{"compound": "α-Ga2O3", "space_group": "R-3c", "method": "r2SCAN+U", "mass density [g/cc]": 6.46, "measured": "density 6.44 g/cm³ (α, X-ray density)"}